DFT results

Q: What does r2SCAN give for rhombohedral La3Ni8Rh (R-3m)?
A: The mean Bader charge (La) is 1.29 e, the mean Bader charge (Ni) is -0.36 e and the mean Bader charge (Rh) is -0.95 e.

Q: What does r2SCAN give for orthorhombic SrLaCuSi3 (Fmmm)?
A: The energy of formation is -0.65 eV/atom.